{"compound": "Mg₃ZnO₄", "space_group": "Pm3̄m", "method": "PET-OMat-S (machine-learned potential)", "mean atomic volume [Å³ per atom]": 9.8}
{"compound": "Si₂CrMo₂N₅", "space_group": "R3m", "method": "HSE06", "remark": "not the ground state", "calculated energy band gap [eV]": 0.00}